Simulation summary

We ran SevenNet-l3i5 (machine-learned potential) on CaNiSi2 (Cmcm) and found that its modulus of rigidity (Hill average) is 37.72 GPa, its Young's modulus (Voigt–Reuss–Hill average) is 99.28 GPa, its VRH Poisson's ratio is 0.316, its polycrystalline longitudinal sound velocity is 6.079 km s⁻¹, its polycrystalline shear wave velocity is 3.154 km s⁻¹ and its Debye temperature derived from elastic moduli is 409.0 K.
We ran BEEF-vdW on MoPt5 (P-62m) (remark: doubtful: it includes the strain energy of another functional's geometry) and found that its formation energy per atom is -0.14 eV/atom.
We ran DFT-r2SCAN on BiPtBa (P-6m2) and found that its DOS within ~0.4 eV of EF is 0.640 states/eV per atom.
We ran r²SCAN-L on V_In^{0} (next to 5 Pd and 3 Pt) in In4Pd3Pt (R-3m) (32-atom cell) and found that its DOS within ~0.4 eV of EF is 0.358 states/eV per atom.
When a neutral Te vacancy in Ti4BTe2 (I4/m) (28-atom cell, from the pure elements) is calculated with DFT-HSE06 (remark: doubtful: it includes the strain energy of another functional's geometry), the defect formation enthalpy ΔHf is 3.44 eV.
When a (010) film of MnPdTe4 (about 8 Å thick ({11-20} on the underlying hexagonal axes), with Fe for the outermost Mn) is calculated with HSE12s, the largest atomic spin magnetic moment is 4.099 Bohr magnetons.
We ran DFT-r2SCAN on Co_Mg in Y2MgN (P6_3/mmc) (1 in 8) and found that its DOS within ~0.4 eV of EF is 0.623 states/eV per atom, its near-EF spin polarization is -3.59 %, its total spin moment per cell is 5.905 Bohr magnetons and its largest atomic spin magnetic moment is 2.008 Bohr magnetons.
We ran sX-LDA on the (100) surface of Sn4CdSe5 (I4/m) (18.6 Å film) (remark: doubtful: the cells may differ in a second way, such as a distortion that only some of them made, so their differences needn't come from the stated change) and found that its computed energy band gap is 0.82 eV.
When the (10-10) surface of Bi2Zr6Mg (P-62m) (20.2 Å film) is calculated with MGGAC, the DOS within ~0.2 eV of EF is 0.786 states/eV per atom.
When Lu4Sr2BaO9 (R32) is calculated with DFT-r2SCAN, the formation energy per atom is -3.52 eV/atom.
We ran DFT-r2SCAN on Co_Ir (next to 8 Fe and 4 Ni) in NiIr3Fe4 (C2/m) (1 in 12) (remark: not the ground state) and found that its DOS within ~0.4 eV of EF is 1.042 states/eV per atom, its near-EF spin polarization is -10.25 %, its total spin moment per cell is 52.79 Bohr magnetons and its largest atomic spin magnetic moment is 2.903 Bohr magnetons.
We ran HSE06+D3(BJ) on S_Sn^{0} (site 1 of 2) in PtSn2TiS8 (P2/m) (24-atom cell, from the pure elements) (remark: doubtful: it includes the strain energy of another functional's geometry) and found that its defect formation enthalpy ΔHf is 3.70 eV.